The etch step Br2(g) → Br (held as an anion, near the surface but with no covalent bond to it) + Br (on its neighbour Si and the site's own Si), with the surface's Si-Si (the named bond) parted (the first reaction of Br2 near the Si-Si back bond of (*Si)2SiBr2; once the site has reacted with 1 Br2) on Si(100) 2×1 with both atoms of every dimer bearing one Br (periodic surface cell, 1.18 nm² in area) was studied in r²SCAN+rVV10 (remark: not checked against measurements; includes the strain of a crowded layer; one ligand starts as a bridge to another atom), where its adsorption energy of the reactant in the initial state, negative when bound equals -0.34 eV and its reaction energy referenced to the separated reactants equals 0.82 eV.
Within r²SCAN+rVV10, the etch step Cl2(g) → Cl (on the site's neighbour Ge and the site's own Ge) + Cl (on the site's own Ge), with the surface's Ge-Ge parted (the first reaction of Cl2 near the Ge-Si back bond of (*Ge)(*Si)GeCl2; once the site has reacted with 1 Cl2) on chlorine-passivated Si$_{0.5}$Ge$_{0.5}$(100)-2×1 surface with a single Cl bonded to every dimer atom (at a site with one Ge that starts bonded to Cl at 2.18, Cl at 2.27, Si at 2.44 and Ge at 2.52 Å, 1.22 nm² cell) (remark: not checked against measurements; includes the strain of a crowded layer; one random arrangement of the alloy) is found to have an energy of adsorption before reaction (negative = favourable) of -0.22 eV and a ΔE$_{rxn}$ from isolated reactants to product of -1.93 eV.
The etch step (*O)2SiF2 + FNO(g) → (*O)SiF3 + *ONO (FNO breaking the Si-O back bond) on amorphous SiO2 with 4.1 F per nm² (at the Si that starts bonded to F at 1.56, F at 1.58, O at 1.60 and O at 1.61 Å, whose 1.61 Å bond breaks, 1.45 nm² cell) was studied in HSE06-D3(BJ)//r²SCAN+rVV10 (remark: not checked against measurements; one patch of a glass that a learned potential made; one site of one small amorphous model; the surface is metastable, as it has a lower form), where its energy of adsorption before reaction (negative = favourable) equals -0.25 eV, its ΔE$_{rxn}$ from isolated reactants to product equals -0.04 eV and its energy of reaction from isolated reactants to product at the most favorable site sampled equals -0.10 eV.